Computed values

Calculations on ScInO3 (R3c) (-2% biaxial strain in the (0001) plane) with PET-OMAD-S (machine-learned potential) yield a cell volume per atom of 12.0 Å3/atom.
Calculations on Li$_{6}$S$_{2}$HI (C2, monoclinic) (under biaxial strain of -3% in the (001) plane) with PBEsol+D3 yield a reciprocal of the direction-averaged inverse hole effective mass of 1.116 m_0, a total energy per atom referenced to zero strain of 5.360 meV atom⁻¹ and an average in-plane stress (tensile positive) of -1.659 GPa.